## alpha-BeO, boron substitutional on oxygen (B_O), q = -3
r2SCAN meta-GGA results
smallest eigenvalue of the on-site force-constant matrix of B: 27.6 eV/Å²
intermediate principal on-site spring constant k_mid of boron: 34.9 eV/Å²
on-site force constant of B along the stiffest direction: 35.3 eV/Å²